## orthorhombic CaAlSi (Imma)
rVV10 results
average DOS within approximately ±0.2 eV of the Fermi level: 0.377 states/eV per atom

## tetragonal Nb2Pt (P4/nmm)
HSE06 results
average volume per atom: 17.0 Å3/atom

## trigonal Pt9CdIn2 (P-3m1)
r2SCAN results
lattice constant a: 5.676 Å
lattice parameter c: 6.940 Å
density: 17.99 g/cm^3
mean nearest-neighbour distance: 2.821 Å

## orthorhombic Mo3Al2GaSb3 (Fmm2)
PBEsol results
polycrystalline longitudinal sound velocity: 6.118 km s⁻¹
polycrystalline transverse sound velocity: 3.787 km s⁻¹
ΘD (elastic): 484.8 K

## orthorhombic Na2Pd3Se4 (Fmmm)
HSE06 results
ΔEf: -0.75 eV/atom

## trigonal TaVN2 (P31m), constrained to the TaNbN2 lattice
PBEsol+DMFT results
largest lasting magnetic moment of any d shell in the paramagnetic regime: 0.120 μ_B
maximum equal-time d-shell moment: 1.733 μ_B

## MnAl (Pm-3m), +1% biaxial strain in the (111) plane
PBEsol results
remark: without LO-TO splitting
top zone-centre optical mode: 353 cm^-1

## cubic V3Pd (Pm-3n), constrained to the V3Ni lattice
r2SCAN results
mean nearest-neighbour distance: 2.389 Å
⟨d⟩ from the Pd site to its 12 NNs: 2.594 Å

## MgSnF6 (Fm-3m), at 16 GPa
HSE06 results
theoretical direct band gap: 8.548 eV

## rhombohedral Ir4P4TeSe3 (R3)
vdW-DF3-opt1 results
theoretical band gap: 1.18 eV

## LiAgGa2Se4 (I-4)
r2SCAN results
static relative permittivity: 9.1

## cubic MgZrRu4 (F-43m)
r²SCAN+rVV10 results
ΔEf: -0.14 eV/atom

## orthorhombic CdHgS2 (Pmc21)
PET-OMat-S (machine-learned potential) results
average volume per atom: 26.6 Å3/atom

## LaAg2Au2 (Immm)
HSEsol results
average volume per atom: 21.1 Å3/atom

## tetragonal YPd2Ge2 (I4/mmm), -0.5% axial strain in the [100] direction
PET-OMat-S (machine-learned potential) results
remark: without LO-TO splitting
top zone-centre optical mode: 256 cm^-1

## monoclinic Y6Si3Te2S (C2/m)
PBEsol results
ΔEf: -1.21 eV/atom

## orthorhombic In3Al2P3As2 (Imm2)
optB86b-vdW results
theoretical direct band gap: 0.699 eV

## CuAl2-type iron distannide
WC results
remark: not the ground state
magnetic moment per atom: 0.53 μB per atom

## orthorhombic InAl2Ga2As5 (Imm2)
HSE06 results
average volume per atom: 23.9 Å3/atom

## tetragonal ScPtPd2 (P4/mmm)
AM05 results
average DOS within approximately ±0.2 eV of the Fermi level: 0.757 states/eV per atom
mean Fermi velocity ⟨vF⟩: 3.587 10⁵ m/s

## rhombohedral lanthanum gallate, at 10 gigapascals
r2SCAN results
remark: without LO-TO splitting
top zone-centre optical mode: 782 cm^-1

## trigonal BaMgAu2In2 (P-3m1)
r²SCAN+SOC results
average DOS within approximately ±0.2 eV of the Fermi level: 0.418 states/eV per atom

## tetragonal BaO2 (I4/mmm), +0.75% uniaxial strain along [001]
revPBE0 results
theoretical band gap: 4.70 eV

## monoclinic NbVMoO8 (Cm)
PBEsol+U results
CBM effective mass: 1.10 m₀

## tetragonal SrAg2O2 (I41/amd)
HSE06 results
ΔEf: -1.12 eV/atom

## trigonal Cd2Zn2SSe3 (P3m1)
HSE06 results
theoretical band gap: 1.85 eV

## orthorhombic Sc3AlO (Pmmm), constrained to the Sc3InO lattice
r2SCAN results
electron-phonon coupling parameter: 0.336
electronic MFP λe (T = 300 K): 5.203 nm

## rhombohedral Ge7S3Se4 (R3m)
PBEsol results
remark: without LO-TO splitting
top zone-centre optical mode: 255 cm^-1

## trigonal In2AlAs2Sb (P3m1)
LDA results
remark: without LO-TO splitting
top zone-centre optical mode: 314 cm^-1

## orthorhombic CuInSSe (I212121), -2.25% axial strain in the [001] direction
PBEsol results
average volume per atom: 22.2 Å3/atom

## tetragonal PbTiO3 (P4mm), +0.75% shear strain between [001] and [100]
DD-RSH-CAM results
theoretical band gap: 3.84 eV

## tetragonal AgRu7 (P4/mmm), constrained to the AgCu7 lattice
r2SCAN results
average DOS within approximately ±0.2 eV of the Fermi level: 0.811 states/eV per atom